DFT results

We ran r2SCAN+SOC on orthorhombic ZnNiMg4 (space group Fmmm, no. 69) and found that its mean density of states in a window of roughly ±0.4 eV centred on EF is 0.389 states/eV per atom.
We ran GGA-PBEsol on the neutral V(La) defect (site 4 of 5) in tetragonal In3La12Mg (space group P4/mmm, no. 123) (32-atom supercell) and found that its mean density of states in a window of roughly ±0.4 eV centred on EF is 1.287 states/eV per atom.
We ran GGA-PBEsol on HfNbTi3C5 (space group I4mm) and found that its mean density of states in a window of roughly ±0.4 eV centred on EF is 0.236 states/eV per atom.
When the neutral V(Si) defect (site 2 of 2) in orthorhombic NiZr2Si3 (space group Fmmm, no. 69) (24-atom supercell) is calculated with GGA-PBEsol, the mean density of states in a window of roughly ±0.4 eV centred on EF is 0.454 states/eV per atom.
When L21 GaPd2Sc is calculated with HSE06 hybrid DFT, the mean density of states in a window of roughly ±0.4 eV centred on EF is 0.394 states/eV per atom.
We ran r2SCAN meta-GGA on a neutral Ta vacancy (site 2 of 3) in TiTa5W6 (space group C2/m) (24-atom cell) and found that its mean density of states in a window of roughly ±0.4 eV centred on EF is 0.925 states/eV per atom.
When the As(Sn) defect in rhombohedral SnGaRu2Sc4 (space group R-3m, no. 166) (1-in-4 replacement) is calculated with mBEEF, the mean density of states in a window of roughly ±0.4 eV centred on EF is 0.494 states/eV per atom.
When the Ba(Sr) defect (12-fold site) in orthorhombic Mg5Sr2Si3 (space group Cmm2, no. 35) (1-in-6 replacement) is calculated with r2SCAN+SOC, the mean density of states in a window of roughly ±0.4 eV centred on EF is 0.250 states/eV per atom.
When epsilon-tungsten hemicarbide is calculated with r2SCAN meta-GGA, the mean density of states in a window of roughly ±0.4 eV centred on EF is 0.530 states/eV per atom.
When the As(Ge) defect in trigonal Sc10Ge3Te3 (space group P31m, no. 157) (1-in-9 replacement) is calculated with WC, the mean density of states in a window of roughly ±0.4 eV centred on EF is 0.819 states/eV per atom.
When the Se(N) defect in rhombohedral ZrTiCN (space group R3m, no. 160) (1-in-7 replacement) is calculated with GGA-PBEsol, the mean density of states in a window of roughly ±0.4 eV centred on EF is 0.313 states/eV per atom.
We ran rev-vdW-DF2 on the neutral V(Se) defect (site 1 of 8) in trigonal ordered Ta0.5Nb0.5WSe4 (space group P3m1, no. 156) (36-atom supercell) and found that its mean density of states in a window of roughly ±0.4 eV centred on EF is 0.304 states/eV per atom.
When the neutral V(Ni) defect in rhombohedral NiPd4 (space group R-3m, no. 166) (35-atom supercell) is calculated with r2SCAN+rVV10, the mean density of states in a window of roughly ±0.4 eV centred on EF is 1.044 states/eV per atom, the near-EF spin polarization is -33.35 %, the total magnetization of the cell is 15.89 Bohr magnetons and the maximum site-projected spin moment is 1.143 Bohr magnetons.
When orthorhombic ZnAu3Ca4 (space group Pmm2, no. 25) is calculated with r2SCAN meta-GGA, the mean density of states in a window of roughly ±0.4 eV centred on EF is 0.561 states/eV per atom.
When orthorhombic Ga4AlZn2Ba (space group Immm, no. 71) is calculated with HSEsol, the mean density of states in a window of roughly ±0.4 eV centred on EF is 0.216 states/eV per atom.
We ran DFT-LDA on the neutral V(As) defect in tetragonal Co2CaAs2 (space group I4/mmm, no. 139) (25-atom supercell) and found that its mean density of states in a window of roughly ±0.4 eV centred on EF is 0.917 states/eV per atom, its near-EF spin polarization is -6.39 %, its total magnetization of the cell is 4.697 Bohr magnetons and its maximum site-projected spin moment is 0.529 Bohr magnetons.